First-principles data

CoCuRbS$_2$ (I$\bar{4}$m2, #119) by DFT-r2SCAN -> maximum local magnetic moment 2.17 μ_B, magnetic polarization J 0.00 T, lowest energy among non-FM spin configurations, referenced to FM -96 meV per magnetic atom
CoBiO$_3$ (Pcca, #54) by DFT-r2SCAN -> maximum local magnetic moment 2.66 μ_B, magnetic polarization J 0.00 T, lowest energy among non-FM spin configurations, referenced to FM -174.9 meV per magnetic atom; vs measured: CoBiO3 (tetragonal perovskite, P4mm): ordered moment = 3.24 μB (for Co, 5 K, neutron powder diffraction)
Cr$_3$P$_3$N$_8$ (R$\bar{3}$m, #166) by DFT-PBE -> maximum local magnetic moment 1.78 μ_B, magnetic polarization J 0.00 T, magnitude of the spin polarization at the Fermi level 0.0 %, lowest energy among non-FM spin configurations, referenced to FM -228 meV per magnetic atom
Ga$_3$Ni$_4$Co$_2$Nb$_3$ (P$\bar{3}$m1, #164) by DFT-PBE -> maximum local magnetic moment 0.92 μ_B, magnetic polarization J 0.15 T, magnitude of the spin polarization at the Fermi level 10 %, lowest energy among non-FM spin configurations, referenced to FM 2 meV per magnetic atom